pristine molybdenum (110) substrate, Mo atom (in Cl2Mo; bonded to 2 Cl, and to 4 Mo of the surface) of the adsorbed product of the step MoCl3* → MoCl2* + Cl* (earlier: MoCl5 dissociates at its bond to Cl, then the fragment gives Cl to the face), coverage 0.89 per nm² by RPBE ΔSCF on r2SCAN+rVV10 geometries (remark: its lab check passed, but had no case like this; the product may have lower forms; less sure for a transition metal in a compound) => EB(Mo 3d5/2) (EF = 0, calibrated to one experimental line) 227.40 eV, ΔEB(Mo 3d5/2) relative to the substrate line -0.49 eV